amorphous Al2O3 with 7.2×10¹⁴ OH/cm², reaction C8H11O3Si* + H* → C8H12O3Si at a full inhibitor layer of trimethoxy(phenyl)silane (bound by SiPh(OMe)3 + H* → SiC8H11O2* + CH4O; 1.8 per nm²), slab cell with a surface area of 1.11 nm² by r2SCAN+rVV10 (remark: one patch of a glass that a learned potential made; the slab has a lower form) → transition-state Bader charge of the reacting Al atom 2.59 e, transition-state Bader charge of the reacting H atom 0.64 e
bare TiN(100) slab, reaction [C6H5N]H* + AlH3(NMe3) → [C6H5N]AlH2(NMe3)* + H2 (AlH3(NMe3) = trihydrido(trimethylamine)aluminium) at a full inhibitor layer of aniline (bound by aniline → C6H6N* + ½ H2; 4.5 per nm²), less one molecule per cell,, slab cell with a surface area of 1.78 nm² by r2SCAN+rVV10 → transition-state Bader charge of the reacting Al atom 2.43 e
bare Cu(111), reaction AlH3(NMe3) → AlH3* + NMe3* (AlH3(NMe3) = trihydrido(trimethylamine)aluminium) at a full inhibitor layer of aniline (bound by aniline → C6H6N* + ½ H2; 5.4 per nm²), less one molecule per cell,, 1.48 nm² cell by r2SCAN+rVV10 (remark: includes a rearrangement of the surface) → transition-state Bader charge of the reacting Al atom 2.38 e, transition-state Bader charge of the reacting N atom -1.12 e